Computed values

Cs4Nb4Mo3O14 (P-6), interstitial H by the study of a defect in HSE06 (with r2SCAN's lattice and size correction) -> HSE06 donor charge transition level below the conduction band minimum 1.42 eV, defect acceptor charge transition level (CTL) relative to EV from the HSE06 hybrid functional 0.29 eV, deepest defect transition level measured from the nearer of the VBM and CBM (HSE06) 0.29 eV, H⁺ interstitial formation energy at the valence band edge with respect to gas-phase H2 (HSE06 hybrid functional) 2.12 eV
YSI (R3m), Cl on the S site (Cl_S) by the study of a defect in HSE06 (in r2SCAN+rVV10's lattice) -> HSE06 donor charge transition level below the conduction band minimum 0.49 eV, defect acceptor charge transition level (CTL) relative to EV from the HSE06 hybrid functional 3.63 eV, deepest defect transition level measured from the nearer of the VBM and CBM (HSE06) 0.49 eV
Ca4Sn3Te7 (R-3m), interstitial H (H_i) by the study of a defect in HSE06 (with r2SCAN+rVV10's lattice and size correction) -> HSE06 donor charge transition level below the conduction band minimum 1.23 eV, defect acceptor charge transition level (CTL) relative to EV from the HSE06 hybrid functional 0.36 eV, deepest defect transition level measured from the nearer of the VBM and CBM (HSE06) 0.36 eV, H⁺ interstitial formation energy at the valence band edge with respect to gas-phase H2 (HSE06 hybrid functional) 1.67 eV
Ba2InPaO6 (R-3), K on Ba's site by the study of a defect in HSE06 (in r2SCAN's lattice) -> HSE06 donor charge transition level below the conduction band minimum 4.93 eV, defect acceptor charge transition level (CTL) relative to EV from the HSE06 hybrid functional 0.30 eV, deepest defect transition level measured from the nearer of the VBM and CBM (HSE06) 0.30 eV